Ag2PSe3 (silver hexaselenohypodiphosphate) in P212121, orthorhombic, H in an interstitial position
functional: r²SCAN with HSE06 band edges
remark: further charges may be stable
(+/-) level relative to the valence band maximum: 0.84 eV
(+/-) level's depth below the conduction band minimum: 1.03 eV

CrBa2O4 in Pnma, orthorhombic, (001) surface plane, Ba-terminated, with 2 O beneath
functional: r²SCAN+U
occupied surface-state energy referenced to the valence band top: 0.23 eV
directionally averaged tensile surface stress: 0.4 N/m

Al3GaN4 in Pmn21, orthorhombic, substitutional Mg on the Al site, Wyck. 4b, frac. coords. 0.25 0.33 0.5
functional: r²SCAN with HSE06 band edges
remark: further charges may be stable
unpaired-spin count for q = 0: 1
unpaired-spin count for q = -1: 0.00

inverse perovskite InSc3N, (110) surface plane, terminated by a half-occupied layer of Sc, with ScInN beneath
functional: r²SCAN
shift of the outer Sc atoms toward the vacuum, relative to the slab midplane: -0.23 Å